hybrid DFT (HSE06) run on w-aluminum nitride, N vacancy, charge -2, spin 1/2, about Cs symmetry, nucleus: N with 4 Al at 1.86 to 1.95 Å, 3.51 Å from the atom with the most spin, mean of 2 alike finished: principal ¹⁴N hyperfine value (smallest in size) = 24.6 MHz, principal ¹⁴N hyperfine value (middle in size) = 24.7 MHz, principal ¹⁴N hyperfine value (largest in size) = 31.7 MHz, core-polarization part of the isotropic ¹⁴N hyperfine coupling = -1.84 MHz